Simulation summary

## ScZrMn₄ in F4̄3m
DFT-r2SCAN results
remark: doubtful: the cells may be in different spin or electronic states, so their differences needn't come from the stated change
cell volume per atom: 17.6 A^3/atom

## ZrTaP in P6̄2m
rMS-RPBEl results
N(E) within ~0.2 eV of EF: 0.853 states/eV per atom

## Tl₂HSCl in P4mm
PET-OMat-S (machine-learned potential) results
enthalpy of formation: -0.59 eV atom⁻¹

## InGaAlPTe3 in Cm
PET-OMat-S (machine-learned potential) results
enthalpy of formation: -0.35 eV atom⁻¹

## L21 TaFe₂Al, +0.8% biaxial strain in the (110) plane
DFT-r2SCAN results
calculated direct gap Eg,dir: 0.687 eV

## HfAg in P4/nmm
DFT-PBEsol results
cell volume per atom: 18.7 A^3/atom

## ordered Cs₀.₅K₀.₅HI₂ in I422, at 1 GPa
DFT-HSE06 results
dilatation ΔV/V: -9.523 %

## LaPtAs in I41md, +3% biaxial strain in the (110) plane, other dimensions held
DFT-PBEsol results
calculated bandgap energy: 0.00 eV

## K₂NiF₂Br₂ in C2/m
r2SCAN+rVV10 results
remark: doubtful
electron effective mass m*: 2.60 m_e

## Ta5Al in Cmmm
MS-PBEl results
cell volume per atom: 17.4 A^3/atom

## ZnLi₃ in Pm3̄m, on the lattice of ZnAg3
DFT (LDA) results
N(E) within ~0.2 eV of EF: 0.397 states/eV per atom
mean Fermi speed: 7.656 10⁵ m/s

## Ag₄AuSn in C2, -2.4% uniaxial strain along [001]
PET-MAD-S 1.6 (machine-learned potential) results
E_strain: 2.871 meV atom⁻¹
uniaxial normal stress (compression negative): -2.045 GPa

## MnFeNiGa in F-43m, at 10 GPa
SCAN results
N(E) within ~0.2 eV of EF: 0.497 states/eV per atom
mean Fermi speed: 2.253 10⁵ m/s
spin polarization near the Fermi level: 76.45 %
max. atomic spin moment ms: 3.043 μ_B

## AuCrS₂ in R3̄m, -1% biaxial strain in the (10-10) plane
r2SCAN50 results
max. atomic spin moment ms: 3.021 μ_B
E_strain: 3.127 meV atom⁻¹
avg. in-plane stress (+ = tension): -2.609 GPa

## Ta₃PtN in Pm3̄m, on the lattice of V3PtN
DFT-PBEsol results
lowest optical phonon frequency at Γ (imaginary shown as negative): 159.6 cm^-1

## ScP₂ in P6/mmm
DFT (LDA) results
N(E) within ~0.2 eV of EF: 0.487 states/eV per atom
mean Fermi speed: 7.957 10⁵ m/s

## Y2SbTe in R3m
mBEEF results
enthalpy of formation: -1.37 eV atom⁻¹

## HfV₄ in C2/m, on the lattice of HfNb4
MACE-MPA-0 (machine-learned potential) results
remark: without LO-TO splitting
top zone-centre optical mode: 190 cm^-1

## Na₂YBiTe₄ in P2/m, +2% biaxial strain in the (100) plane
PET-OMAD-S+D3(BJ) (machine-learned potential) results
E_strain: 3.469 meV atom⁻¹
avg. in-plane stress (+ = tension): 0.920 GPa

## Ag2Sc2SSe3 in C2
DFT-HSE06 results
highest zone-center phonon frequency of the computed cell: 342.8 cm^-1

## La₄AsPI₄ in C2/m
rVV10 results
remark: without LO-TO splitting
top zone-centre optical mode: 247 cm^-1

## YZrFeAl3 in R3m
DFT-HSE06 results
magnetic moment per atom: 0.36 Bohr magnetons per atom

## Al3AsSb2 in P-4m2
DFT-PBEsol results
remark: without LO-TO splitting
top zone-centre optical mode: 349 cm^-1

## thortveitite-type Sc2Ge2O7 in C2/m, +0.75% biaxial strain in the (100) plane
DFT-HSE06 results
lattice parameter a: 6.502 angstrom
b: 8.785 angstrom
length of lattice vector c: 4.960 angstrom
density ρ: 4.177 g/cm3
mean distance to the closest neighbouring atom: 1.806 angstrom
min. Ge–1NN distance: 1.722 angstrom